transition-state theory on r²SCAN+rVV10 gives the reaction O-H* + Mo(NtBu)2(NMe2)2 → O-Mo(NtBu)2(NMe2)* + HNMe2 (Mo(NtBu)2(NMe2)2 = bis(tert-butylimido)bis(dimethylamido)molybdenum) at a full inhibitor layer of trimethoxy(propyl)silane (bound by Si(nPr)(OMe)3 + H* → SiC5H13O2* + CH4O; 2.8 per nm²), less one molecule per cell, on a-SiO$_{2}$ (4.1 OH/nm²) (lateral cell area 1.45 nm², under 10 Pa of gas) (remark: not checked against measurements; one patch of a glass that a learned potential made; the slab has a lower form; with estimated vibrations) a log10 of the rate constant of desorption of the gaseous product in s⁻¹ (250 °C) of 9.9 and a log10 of the reaction probability per collision (250 °C) of -9.0.